When the reaction O-H* + Hf(NMe2)4 → O-Hf(NMe2)3* + HNMe2 (Hf(NMe2)4 = tetrakis(dimethylamido)hafnium) at a full inhibitor layer of CF3C2H4SH (bound by CF3C2H4SH + OH* → C3H4SF3* + H2O; 3.3 per nm²) on amorphous HfO2 with 6.7 OH per nm² (1.19 nm² cell) is calculated with ωB97M-V//r2SCAN+rVV10 (remark: not checked against measurements; an unconfirmed saddle; one patch of a glass that a learned potential made), the TS energy relative to separated reactants is -0.66 eV, the activation barrier from the adsorbed state is 0.23 eV and the shift of the transition-state energy by the inhibitor, inhibited less uninhibited surface, each at its best site is 1.47 eV.

We ran r2SCAN+rVV10 on the reaction [C4H9S]* + Cu(hfac)2 → hfac* + [C4H9S]Cu(hfac)* (Cu(hfac)2 = bis(hexafluoroacetylacetonato)copper) at a full inhibitor layer of butanethiol (bound by BuSH → C4H9S* + ½ H2; 6.1 per nm²) on bare Cu(111) (1.48 nm² cell) (remark: not checked against measurements; a higher saddle may lie on the way; a surface atom is drawn up, over an unknown barrier; an inhibitor lifts off the surface, over an unknown barrier; includes a rearrangement of the surface; the top may be a constrained point on the way into the layer) and found that its TS energy relative to separated reactants is 1.92 eV.

We ran rev-vdW-DF2//r2SCAN+rVV10 on the reaction Cu(hfac)2 → Cu(hfac)* + hfac* (Cu(hfac)2 = bis(hexafluoroacetylacetonato)copper) at a full inhibitor layer of (dimethylamino)trimethylsilane (bound by SiMe3(NMe2) → SiC5H14N* + ½ H2; 1.9 per nm²), less one molecule per cell, on bare (0001) face of ruthenium (supercell area of 1.57 nm²) (remark: not checked against measurements; from a constrained structure, not a true saddle) and found that its TS energy relative to separated reactants is -3.79 eV and its shift of the transition-state energy by the inhibitor, inhibited less uninhibited surface, each at its best site is -0.02 eV.

We ran optB88-vdW//r2SCAN+rVV10 on the reaction TiI4 → TiI3* + I* at a full inhibitor layer of aniline (bound by aniline → C6H6N* + ½ H2; 4.5 per nm²), less one molecule per cell, on clean TiN(100) (supercell area of 1.78 nm²) (remark: not checked against measurements; the top may be a constrained point on the way into the layer) and found that its TS energy relative to separated reactants is -0.18 eV and its shift of the transition-state energy by the inhibitor, inhibited less uninhibited surface, each at its best site is 3.11 eV.

When the reaction [C2H5O]* + MoF6 → F* + [C2H5O]MoF5 at a full inhibitor layer of ethanol (bound by EtOH → C2H5O* + ½ H2; 6.7 per nm²) on bare (110) face of tungsten (supercell area of 1.48 nm²) is calculated with optB88-vdW//r2SCAN+rVV10 (remark: not checked against measurements; the top may be a constrained point on the way into the layer), the TS energy relative to separated reactants is -0.25 eV.

We ran optB88-vdW//r2SCAN+rVV10 on the reaction O-[C3H9Si]* + Cu(dmap)2 → O-Cu(dmap)* + [C3H9Si]dmap (Cu(dmap)2 = bis(1-dimethylamino-2-propoxo)copper) at a full inhibitor layer of (dimethylamino)trimethylsilane (bound by SiMe3(NMe2) + H* → SiC3H9* + C2H7N; 2.8 per nm²), less one molecule per cell, on a-SiO2 with a surface OH coverage of 4.1 per nm² (supercell area of 1.45 nm²) (remark: not checked against measurements; an unconfirmed saddle; one patch of a glass that a learned potential made; the slab has a lower form) and found that its TS energy relative to separated reactants is 0.77 eV and its activation barrier from the adsorbed state is 2.20 eV.

We ran rev-vdW-DF2//r2SCAN+rVV10 on the reaction MoCl5 → MoCl4* + Cl* at a full inhibitor layer of butylphosphonic acid (bound by BuPO3H2 → PC4H10O3* + H*; 2.8 per nm²), less one molecule per cell, on OH-covered wurtzite CoO(0001) (5.7 bridging OH/nm²) as a model for the native oxide on Co (supercell area of 1.40 nm²) (remark: not checked against measurements; from a constrained structure, not a true saddle; its electronic state is in doubt; this method nearly closes the oxide's gap) and found that its TS energy relative to separated reactants is -1.58 eV, its activation barrier from the adsorbed state is 0.07 eV and its shift of the transition-state energy by the inhibitor, inhibited less uninhibited surface, each at its best site is 2.14 eV.